Calculated properties

According to SevenNet-0+D3(BJ) (machine-learned potential), Hf4O4TeS3 (space group I4mm) (I4mm order with 57% unlike pairs) has a volume of 16 Å³/atom.
At the rVV10 level, triclinic CH₃F₂NOS (space group P1̄) (-2% (100) biaxial strain) shows a calculated smallest direct gap of 4.492 eV.
At the HSE06 hybrid DFT level, anticotunnite Li₂O (4 GPa) (remark: doubtful: two programs disagree under PBEsol) shows a mean electron effective mass of 0.82 m_e.
According to RPA@r2SCAN, tetragonal NiPtGeSi (space group P4mm) has a formation energy of -0.3 eV/atom.